Computed values

compound & case & method & remark & result \\
\hline
reaction SiH$_2$Cl(a) → SiH$_2$(a) + Cl(a) on PtSi(011), Si termination, b < a < c axis convention & - & harmonic transition-state theory on rev-vdW-DF2 & this method missed its lab check on barriers; no saddle, as the path falls straight to the products & log10 of the forward rate constant in s⁻¹ (200 °C) 8.7; log10 of the forward rate constant in s⁻¹ (300 °C) 9.3; log10 of the forward rate constant in s⁻¹ (400 °C) 9.6; log10 of the backward rate constant in s⁻¹ (300 °C, per site at unit coverages) 6.7 \\
the reaction PF* → F* + P* on Rh(211) & - & harmonic transition-state theory on rev-vdW-DF2 & this method missed its lab check on barriers & log10 of the forward rate constant in s⁻¹ (200 °C) 3.5; log10 of the forward rate constant in s⁻¹ (300 °C) 5.1; log10 of the forward rate constant in s⁻¹ (400 °C) 6.3; log10 of the backward rate constant in s⁻¹ (300 °C, per site at unit coverages) 4.7 \\
the reaction Rh(PF3)2* + AlH3Cl* → RhH(PF3)2* + AlH2Cl* on Al/Rh-terminated RhAl(110) & - & harmonic transition-state theory on r2SCAN+rVV10//rev-vdW-DF2 & the same calculation in rev-vdW-DF2 missed its lab check on barriers; only an estimate, as no saddle converged & log10 of the forward rate constant in s⁻¹ (200 °C, per site at unit coverages) -6.4; log10 of the forward rate constant in s⁻¹ (300 °C, per site at unit coverages) -3.1; log10 of the forward rate constant in s⁻¹ (400 °C, per site at unit coverages) -0.7; log10 of the backward rate constant in s⁻¹ (300 °C, per site at unit coverages) -6.8 \\
reaction Cu(hfac)* → Cu* + hfac* on Cu(111) & hfac: hexafluoroacetylacetonate & harmonic transition-state theory on RPBE//rev-vdW-DF2 & - & log10 of the forward rate constant in s⁻¹ (200 °C) 1.6; log10 of the forward rate constant in s⁻¹ (300 °C) 3.6; log10 of the forward rate constant in s⁻¹ (400 °C) 5.0; log10 of the backward rate constant in s⁻¹ (300 °C, per site at unit coverages) 12.4 \\
SiH$_3$Cl* dissociation into SiH$_2$Cl* and H* on the Si-terminated (112) surface of tetragonal MoSi$_2$ with 12.1 preadsorbed O atoms per nm² & slab cell with a surface area of 1.24 nm² & harmonic transition-state theory on rev-vdW-DF2 & this method missed its lab check on clean surfaces' barriers; the surface itself rearranges; the layer has a lower arrangement that the search missed; may include a further rebuilding of the surface & log10 of the forward rate constant in s⁻¹ (200 °C) -1.7; log10 of the forward rate constant in s⁻¹ (300 °C) 0.8; log10 of the forward rate constant in s⁻¹ (400 °C) 2.6; log10 of the backward rate constant in s⁻¹ (300 °C, per site at unit coverages) 0.0 \\
reaction of adsorbed cyclo[C(CHCH)CH(O)CHCHCHCH] with adsorbed O to adsorbed cyclo[C(CHC)CH(O)CHCHCHCH] and OH on Ru(10-15) & - & harmonic transition-state theory on r2SCAN+rVV10//rev-vdW-DF2 & the same calculation in rev-vdW-DF2 missed its lab check on barriers & log10 of the forward rate constant in s⁻¹ (200 °C, per site at unit coverages) -2.0; log10 of the forward rate constant in s⁻¹ (300 °C, per site at unit coverages) 0.6; log10 of the forward rate constant in s⁻¹ (400 °C, per site at unit coverages) 2.5; log10 of the backward rate constant in s⁻¹ (300 °C, per site at unit coverages) -2.9 \\
*CH$_2$C(C)C(CH$_2$)CH$_2$ → *CH$_2$CCH$_2$ + *CH$_2$CC on the Al-terminated (100) facet of RuAl & - & harmonic transition-state theory on RPBE//rev-vdW-DF2 & - & log10 of the forward rate constant in s⁻¹ (200 °C) 1.6; log10 of the forward rate constant in s⁻¹ (300 °C) 3.8; log10 of the forward rate constant in s⁻¹ (400 °C) 5.3; log10 of the backward rate constant in s⁻¹ (300 °C, per site at unit coverages) 3.8 \\
reaction Ru(Me-amd)(CO)2* → Ru(CO)2* + Me-amd* on Ru/Si-terminated CsCl-type RuSi(110) & Me-amd: N,N'-dimethylacetamidinate & harmonic transition-state theory on optB88-vdW//rev-vdW-DF2 & the same calculation in rev-vdW-DF2 missed its lab check on barriers; the saddle has no imaginary mode on a rigid slab; the surface itself rearranges & log10 of the forward rate constant in s⁻¹ (200 °C) 8.9; log10 of the forward rate constant in s⁻¹ (300 °C) 9.8; log10 of the forward rate constant in s⁻¹ (400 °C) 10.3; log10 of the backward rate constant in s⁻¹ (300 °C, per site at unit coverages) 10.2 \\
conversion of adsorbed TaI$_5$ and adsorbed SiCl$_3$ into adsorbed TaI$_4$ and adsorbed SiCl$_3$I on Si-terminated TaSi$_2$(10-12) & - & harmonic transition-state theory on rev-vdW-DF2 & this method missed its lab check on barriers; the barrier may be far too high, as the path may not begin at the reactant's lowest pose; only an estimate, as no saddle converged; further bonds break past the saddle & log10 of the forward rate constant in s⁻¹ (200 °C, per site at unit coverages) 3.3; log10 of the forward rate constant in s⁻¹ (300 °C, per site at unit coverages) 4.9; log10 of the forward rate constant in s⁻¹ (400 °C, per site at unit coverages) 6.0; log10 of the backward rate constant in s⁻¹ (300 °C, per site at unit coverages) 5.8 \\
reaction Si3H8* → SiH3SiHSiH3* + H* on Si-terminated CoSi2(111) precovered with 6.3 CH2CHCH2 per nm² & slab cell with a surface area of 1.12 nm² & harmonic transition-state theory on optB88-vdW//rev-vdW-DF2 & the same calculation in rev-vdW-DF2 missed its lab check on clean surfaces' barriers; the surface itself rearranges; the search may have missed a lower arrangement of the layer; the barrier may be too low, as DFT didn't follow the whole path & log10 of the forward rate constant in s⁻¹ (200 °C) -10.8; log10 of the forward rate constant in s⁻¹ (300 °C) -7.0; log10 of the forward rate constant in s⁻¹ (400 °C) -4.4; log10 of the reaction probability per collision from the gas (300 °C, if the layer doesn't block it) -17.9 \\
the reaction CHCC* → CH* + C2* on Mo(110) & - & harmonic transition-state theory on optB88-vdW//rev-vdW-DF2 & the same calculation in rev-vdW-DF2 missed its lab check on barriers & log10 of the forward rate constant in s⁻¹ (200 °C) 8.4; log10 of the forward rate constant in s⁻¹ (300 °C) 9.2; log10 of the forward rate constant in s⁻¹ (400 °C) 9.8; log10 of the backward rate constant in s⁻¹ (300 °C, per site at unit coverages) 1.0 \\
surface reaction CH$_2$NH(a) → CH$_2$N(a) + H(a) on the N termination of ε-TaN(10-11) & - & harmonic transition-state theory on optB88-vdW//rev-vdW-DF2 & the same calculation in rev-vdW-DF2 missed its lab check on barriers & log10 of the forward rate constant in s⁻¹ (200 °C) -1.6; log10 of the forward rate constant in s⁻¹ (300 °C) 1.0; log10 of the forward rate constant in s⁻¹ (400 °C) 2.8; log10 of the backward rate constant in s⁻¹ (300 °C, per site at unit coverages) -3.1; log10 of the reaction probability per collision from the gas (300 °C) 0.0 \\
dissociation of Mo((CH$_3$)$_3$CN)(NH$_3$)* into Mo(NH$_3$)* and (CH$_3$)$_3$CN* on Mo/N-terminated β-Mo$_2$N(001) & - & harmonic transition-state theory on r2SCAN+rVV10//rev-vdW-DF2 & the same calculation in rev-vdW-DF2 missed its lab check on barriers; the program warned about an electronic state; the barrier may be too low, as DFT didn't follow the whole path & log10 of the forward rate constant in s⁻¹ (200 °C) 2.7; log10 of the forward rate constant in s⁻¹ (300 °C) 4.7; log10 of the forward rate constant in s⁻¹ (400 °C) 6.1; log10 of the backward rate constant in s⁻¹ (300 °C, per site at unit coverages) 6.3 \\
reaction Ti(CH3)Cl3* + Si* → Ti(CH3)Cl2* + SiCl* on Si-terminated C54-TiSi2(111) & - & harmonic transition-state theory on RPBE//rev-vdW-DF2 & the surface itself rearranges; the barrier may be too low, as DFT didn't follow the whole path & log10 of the forward rate constant in s⁻¹ (200 °C, per site at unit coverages) 5.2; log10 of the forward rate constant in s⁻¹ (300 °C, per site at unit coverages) 6.4; log10 of the forward rate constant in s⁻¹ (400 °C, per site at unit coverages) 7.3 \\
surface reaction cyclo[CCCH$_2$CH$_2$CCHCH$_2$CH](ads) → cyclo[CCCH$_2$CH$_2$CCCH$_2$CH](ads) + H(ads) on Ir(111) & - & harmonic transition-state theory on rev-vdW-DF2 & this method missed its lab check on barriers & log10 of the forward rate constant in s⁻¹ (200 °C) 6.9; log10 of the forward rate constant in s⁻¹ (300 °C) 8.0; log10 of the forward rate constant in s⁻¹ (400 °C) 8.8; log10 of the backward rate constant in s⁻¹ (300 °C, per site at unit coverages) 6.2 \\
adsorbed AlH(CH$_3$)$_2$Cl + adsorbed Cu → adsorbed AlH(CH$_3$)Cl + adsorbed Cu(CH$_3$) on Al-terminated θ-CuAl$_2$(001) & - & harmonic transition-state theory on rev-vdW-DF2 & this method missed its lab check on barriers; an adsorbate has partly split; the surface itself rearranges; further bonds break past the saddle & log10 of the forward rate constant in s⁻¹ (200 °C, per site at unit coverages) 3.1; log10 of the forward rate constant in s⁻¹ (300 °C, per site at unit coverages) 4.6; log10 of the forward rate constant in s⁻¹ (400 °C, per site at unit coverages) 5.6 \\